{"compound": "Cs₃F₆Mn₂", "space_group": "I4/mmm", "method": "r2SCAN+U", "formation energy [eV/atom]": -2.71}